Simulation summary

Calculations on a neutral B interstitial in RhPd7 in Fm-3m (32-atom cell, Rh-rich) with MACE-MPA-0 (machine-learned potential) yield a formation energy of -0.96 eV.

Calculations on the (001) face of ZrAg4 in Immm (d_slab = 7.3 Å) with HSE (remark: doubtful: it includes the strain energy of another functional's geometry) yield a surface energy of 0.78 J/m².

Calculations on TaGe in P213 with MS-B86bl (remark: doubtful: it includes the strain energy of another functional's geometry) yield a formation energy of -0.35 eV per atom.

Calculations on the (001) face of SrPt2Zn4 in P42/mnm (d_slab = 10.3 Å) with r²SCAN (remark: doubtful) yield a work function of 3.77 eV.